- Ge$_3$MoTe$_3$O$_2$F$_{16}$ (space group C2): r2SCAN+D4 cell volume per atom 15.2 Å3/atom